1. H-covered Si(001)-2×1, neutral In atom on Si's site, 2.36 nm² cell: r2SCAN+rVV10 mean length of the In atom's bonds to the host (in the sixth atomic layer) 2.54 Å, mean length of the In atom's bonds to the host (in the ninth atomic layer) 2.53 Å, mean length of the In atom's bonds to the host (in the top atomic layer, without that site's H) 2.55 Å